Computed values

* monoclinic SbSe2 (space group C2/m), 2D sheet, 2 layers: revTPSS calculated direct gap E_g,dir 1.347 eV